Computed values

Formula & Symmetry & Case & Theory & Result \\
\hline
hafnium boride (HfB$_{2}$) & P6/mmm & diffusion of interstitial Os & r²SCAN & magnetic moment of the osmium atom in the minimum-energy configuration 0 μ_B; defect-induced volume change upon relaxation, lowest-energy state 31.3 Å^3; shortest Os-B distance in the lowest-energy state 2.02 Å; shortest Os-Hf distance in the lowest-energy state 2.61 Å \\
Hf & P6$_{3}$/mmc & Os diffusion via vacancies, substitutional on the Hf site, paired with V_Hf & r²SCAN & magnetic moment of the osmium atom in the minimum-energy configuration 0 μ_B; defect-induced volume change upon relaxation, lowest-energy state -18.9 Å^3; shortest Os-Hf distance in the lowest-energy state 2.72 Å \\